Task: estimate the r2SCAN result for AlTaO4 (C2/m).
Answer: smallest cell that fits Si(111) within 2% 39 Å² and strain at the best simple match to Si(111) 1.9 %

Task: estimate the r2SCAN result for Al₆Sr₄O₁₂Te (I4̄3m).
Answer: smallest cell that fits Si(111) within 2% 154 Å² and strain at the best simple match to Si(111) 18.0 %